DFT results

## α-cristobalite SiO$_2$(101) surface with 4.9 single silanols/nm², etch step (*O)3SiH + H2O(g) → (*O)3Si(OH) + H2(g) (H2O replacing H), 1.63 nm² cell
r2SCAN+rVV10 results
final-state length of the newly formed Si–O bond: 1.63 Å